DFT results

formula  space group  system  theory  κph at 300 K along the most thermally conductive direction, from the BTE at the HSE06 level [W/(m K)]  average isotopically pure lattice thermal conductivity at 300 K (BTE, HSE06) [W/(m K)]  proportion of heat-carrying phonon scattering due to 4-phonon interactions at 300 K (Peierls-Boltzmann equation, HSE06 hybrid functional) [%]  phonon mean free path at 50% cumulative lattice thermal conductivity at 300 K (BTE, HSE06) [nm]  a-axis lattice thermal conductivity at 300 K (BTE, HSE06) [W/(m K)]  lattice thermal conductivity κb at 300 K from HSE06 BTE calculations [W/(m K)]
cubic GeSi₇  P4̄3m  temperature: 300  hybrid DFT (HSE06)  70.88  78.97  5.0  362.6  70.88  70.88